DFT results

With HSE06, we obtain for a neutral missing barium atom (v_Ba) (3-fold site) in Ba2HgAsSb [P-1] (30-site supercell, all Δμ = 0 relative to the elemental phases) (remark: doubtful: it includes the strain energy of another functional's geometry) a defect formation energy of 4.99 eV.
With PET-MAD-S 1.6 (machine-learned potential), we obtain for a neutral interstitial boron atom (B_i) in YCu6Ge2 [P4/mmm] (36-site supercell, all Δμ = 0 relative to the elemental phases) a defect formation energy of 1.42 eV.
With r2SCAN+SOC, we obtain for a neutral missing zirconium atom (v_Zr) in ZrAgCu [P-6m2] (36-site supercell, all Δμ = 0 relative to the elemental phases) (remark: doubtful: it includes the strain energy of another functional's geometry) a defect formation energy of 2.35 eV.
With HSE06, we obtain for neutral silver on the magnesium site (Ag_Mg) in MgZrAuAg [F-43m] (32-site supercell, all Δμ = 0 relative to the elemental phases) (remark: doubtful: it includes the strain energy of another functional's geometry) a defect formation energy of 0.78 eV.
Calculations on a neutral missing platinum atom (v_Pt) in Mg3Y3Pt2Cu [P31m] (27-site supercell, all Δμ = 0 relative to the elemental phases) with r2SCAN yield a defect formation energy of 3.14 eV.
With PBEsol, we obtain for neutral rhodium on the gallium site (Rh_Ga) in LiRh4GaO8 [F-43m] (56-site supercell, all Δμ = 0 relative to the elemental phases) a defect formation energy of 4.08 eV.
With HSE06, we obtain for a neutral missing tungsten atom (v_W) in W2TiMoTe8 [P-6m2] (36-site supercell, all Δμ = 0 relative to the elemental phases) (remark: doubtful: it includes the strain energy of another functional's geometry) a defect formation energy of 3.78 eV.
Calculations on a neutral missing tungsten atom (v_W) (next to 2 S and 4 Se) in Nb2W2S3Se5 [Pm] (24-site supercell, all Δμ = 0 relative to the elemental phases) with rSCAN (remark: doubtful: it includes the strain energy of another functional's geometry) yield a defect formation energy of 4.04 eV.
Calculations on neutral nickel on the tin site (Ni_Sn) (next to 7 Ni) in Ni7Sn8 [P2/m] (30-site supercell, μ_Ni at the Ni-rich limit) with BEEF-vdW (remark: doubtful: it includes the strain energy of another functional's geometry) yield a defect formation energy of 0.72 eV.
Calculations on a neutral missing lanthanum atom (v_La) in LaMnRuP2 [I-4m2] (25-site supercell, all Δμ = 0 relative to the elemental phases) with rev-vdW-DF2 (remark: doubtful: it includes the strain energy of another functional's geometry) yield a defect formation energy of 4.17 eV.
With PBEsol, we obtain for a neutral O vacancy (next to 1 Pd) in KGdPdO3 [C2/m] (36-atom cell, from the pure elements) a defect formation energy of 3.18 eV.
With SOGGA, we obtain for a neutral missing cadmium atom (v_Cd) in sodalite-type Cd4Al6O12Te (46-site supercell, all Δμ = 0 relative to the elemental phases) (remark: doubtful: it includes the strain energy of another functional's geometry) a defect formation energy of 5.65 eV.
Calculations on a neutral missing oxygen atom (v_O) (next to 2 Al and 1 Sn) in Al2SnO5 [Cmcm] (48-site supercell, all Δμ = 0 relative to the elemental phases) with r2SCAN yield a defect formation energy of 4.04 eV.
With HSE06, we obtain for a neutral missing indium atom (v_In) (6-fold site) in Cu2In3 [P-3m1] (30-site supercell, μ_In at the In-rich limit) (remark: doubtful: it includes the strain energy of another functional's geometry) a defect formation energy of 0.37 eV.
Calculations on a neutral Ge interstitial in CaCoNiGe2 [I-4m2] (25-atom cell, from the pure elements) with LDA (remark: doubtful: it includes the strain energy of another functional's geometry) yield a defect formation energy of 2.24 eV.
Calculations on neutral rhodium on the nickel site (Rh_Ni) in Mg4Rh3Ni [R-3m] (32-site supercell, all Δμ = 0 relative to the elemental phases) with HSE06 (remark: doubtful: it includes the strain energy of another functional's geometry) yield a defect formation energy of -0.64 eV.